Computed values

1. NbTa₂B₂ [P4/mbm], (100) slab: DFT (r2SCAN) surface energy 3.4 J/m2
2. VTiSrTl₅S₈ [P2], (210) slab: r²SCAN+rVV10 (remark: may be polar) surface energy 0.4 J/m2
3. TiSc₂O₅ [Cmc2₁], (023) slab: DFT (r2SCAN) surface energy 1.1 J/m2
4. Cs₂NO₃I [Pnma], (001) slab: DFT (r2SCAN) surface energy 0.1 J/m2